- MgIn4GeSe8 (R3m): r²SCAN+rVV10 Im ε_inter at ħω = 3 eV 5.3, Im ε_inter at ħω = 5 eV 12